compound, case, theory, remark, result
amorphous SiO2 with an areal OH density of 4.1 groups/nm², "reaction O-SiH2(NEt2)* → O-SiH3* + EtN=CHMe (β-hydride elimination; following O-H* + SiH2(NEt2)2 → O-SiH2(NEt2)* + HNEt2; the grafted Si is bonded to one O of the surface), slab model with a 1.45 nm² lateral cell", r2SCAN+rVV10, one patch of a glass that a learned potential made, Bader charge on the reacting Si atom in the transition state 2.96 e; Bader charge on the reacting C atom in the transition state 0.46 e; Bader charge on the reacting N atom in the transition state -1.31 e; Bader charge on the reacting H atom in the transition state -0.45 e
β-Si3N4(0001) with 6.0 NH2 and 6.0 NH per nm², "etch step (*N)2(*NH)Si(NH2) + HI(g) → (*N)2(*NH)SiI + NH3(g) (HI replacing NH2), 1.50 nm² cell", r2SCAN+rVV10, the saddle covers only a later part of the step; the saddle may be that of another motion, Bader charge on the reacting Si atom in the transition state 3.00 e; Bader charge on the reacting N atom in the transition state -1.13 e; Bader charge on the reacting I atom in the transition state -0.72 e; Bader charge on the reacting H atom in the transition state 0.40 e